Q: What does r²SCAN+rVV10 give for the band of the O-H stretch of weakly hydrogen-bonded OH bonded to Si (one mode per cell) at the reacting site after the step O-SiMe3* + SiH2Cl2 → O-SiH2Cl* + SiMe3Cl (earlier: SiMe3(NMe2) binds at O-H and loses NMe2 as HNMe2) on low-cristobalite SiO2(101) (single-silanol coverage: 4.9 nm⁻²) (cell area 1.6 nm²) (remark: not checked against measurements; the product may have lower forms)?
A: The infrared intensity (per cell, field normal to the surface) is 83 km/mol.